the gas-phase abstraction Ti(CH3)2Cp2 + Cl → Ti(CH2)(CH3)Cp2 + HCl was studied in ωB97X-D3(BJ), where its entropy of the doublet transition state relative to the separated reactants at 298 K and 1 bar equals -118.3 J/(mol K) and its change in zero-point energy on going from the free reactants to the doublet transition state equals -16.2 kJ/mol.

Within ωB97X-D3(BJ), InF3 + SiCl(CH3)3 → InClF2 + SiF(CH3)3 (gas-phase ligand exchange) is found to have an entropy of activation at 298 K with respect to the free reactants (singlet channel, 1 bar standard state) of -163.2 J/(mol K) and a vibrational zero-point component of Δ‡H on the singlet PES referenced to the separated reactants of 3.7 kJ/mol.

the gas-phase protolysis MoO2(acac)2 + HCOOH → MoO2(HCOO)(acac) + Hacac (Hacac: acetylacetone (enol), acac: acetylacetonate) was studied in ωB97X-D3(BJ), where its entropy of activation at 298 K with respect to the free reactants (singlet channel, 1 bar standard state) equals -176.9 J/(mol K) and its vibrational zero-point component of Δ‡H on the singlet PES referenced to the separated reactants equals -6.8 kJ/mol.

Within ωB97X-D3(BJ), the gas-phase formation of GeH3SiCl3 and H2 from GeH4 and SiHCl3 by silylation is found to have an entropy of activation at 298 K with respect to the free reactants (singlet channel, 1 bar standard state) of -139.0 J/(mol K) and a vibrational zero-point component of Δ‡H on the singlet PES referenced to the separated reactants of 0.9 kJ/mol.

the gas-phase abstraction Sc(Me-amd)3 + H → Sc(CH3NC(CH2)NCH3)(Me-amd)2 + H2 (Me-amd: N,N'-dimethylacetamidinate) was studied in ωB97X-D3(BJ), where its entropy of the doublet transition state relative to the separated reactants at 298 K and 1 bar equals -97.3 J/(mol K) and its change in zero-point energy on going from the free reactants to the doublet transition state equals -5.8 kJ/mol.

Within ωB97X-D3(BJ), the gas-phase protolysis RuOF4 + CH3CH(CH3)OH → RuO(CH3CH(CH3)O)F3 + HF is found to have an entropy of activation at 298 K with respect to the free reactants (singlet channel, 1 bar standard state) of -182.0 J/(mol K) and a vibrational zero-point component of Δ‡H on the singlet PES referenced to the separated reactants of -4.0 kJ/mol.

Within ωB97X-D3(BJ), the gas-phase reaction RuHF4 + H2 → RuH2F3 + HF (remark: spin-contaminated) is found to have an entropy of the doublet transition state relative to the separated reactants at 298 K and 1 bar of -105.3 J/(mol K) and a change in zero-point energy on going from the free reactants to the doublet transition state of 9.1 kJ/mol.

Sn(C2H5)(CH3)3 + Zn(C2H5)2 → Sn(C2H5)2(CH3)2 + Zn(C2H5)(CH3) (gas-phase ligand exchange) was studied in ωB97X-D3(BJ), where its entropy of activation at 298 K with respect to the free reactants (singlet channel, 1 bar standard state) equals -212.0 J/(mol K) and its vibrational zero-point component of Δ‡H on the singlet PES referenced to the separated reactants equals 3.3 kJ/mol.

the gas-phase oxidative addition RhCp + HF → RhHCpF was studied in ωB97X-D3(BJ), where its entropy of activation at 298 K with respect to the free reactants (singlet channel, 1 bar standard state) equals -130.6 J/(mol K) and its vibrational zero-point component of Δ‡H on the singlet PES referenced to the separated reactants equals -2.8 kJ/mol.

Within ωB97X-D3(BJ), the gas-phase reaction Ga(CH3)2I + HI → Ga(CH3)I2 + CH4 is found to have an entropy of activation at 298 K with respect to the free reactants (singlet channel, 1 bar standard state) of -143.5 J/(mol K) and a vibrational zero-point component of Δ‡H on the singlet PES referenced to the separated reactants of 0.8 kJ/mol.

the gas-phase protolysis TiCpCl3 + HBr → TiCpBrCl2 + HCl was studied in ωB97X-D3(BJ), where its entropy of activation at 298 K with respect to the free reactants (singlet channel, 1 bar standard state) equals -167.1 J/(mol K) and its vibrational zero-point component of Δ‡H on the singlet PES referenced to the separated reactants equals -1.5 kJ/mol.

the gas-phase reaction MoO(OH)3Cl + H2O → MoO(OH)4 + HCl was studied in ωB97X-D3(BJ), where its entropy of activation at 298 K with respect to the free reactants (singlet channel, 1 bar standard state) equals -158.6 J/(mol K) and its vibrational zero-point component of Δ‡H on the singlet PES referenced to the separated reactants equals 0.2 kJ/mol.